{"compound": "CoSn₂", "space_group": "I4/mcm, no. 140", "system": "ruthenium substitutional on cobalt (Ru_Co), 1 in 8", "method": "OFR2", "remark": "doubtful: it includes the strain energy of another functional's geometry", "energy of substitution [eV]": -0.4}
{"compound": "In₂SSe₂", "space_group": "C2/m, no. 12", "method": "rVV10", "arithmetic mean of the Voigt and Reuss shear moduli [GPa]": 12.62, "Hill-averaged Young's modulus [GPa]": 30.88, "Poisson's ratio (Voigt–Reuss–Hill average)": 0.224}
{"compound": "O₃TiZn(010) surface", "space_group": "Cmc2₁, no. 36", "system": "13.7 Å film", "method": "r2SCAN+rVV10", "surface energy γ [J/m²]": 0.8}
{"compound": "Ti3Si4C7", "space_group": "R3m", "method": "PET-OMat-S+D3(BJ) (machine-learned potential)", "enthalpy of formation [eV/atom]": -0.1}